Calculated properties

Al1 Nb5 (space group Cmmm) / DFT (r2SCAN) / calculated band gap Eg 0.0 eV
Co4Pd3 (space group I4/mmm) / revTPSS / crystallographic density Dx 10.66 g/cc / electronic density of states at the Fermi level N(EF) 0.84 per eV per atom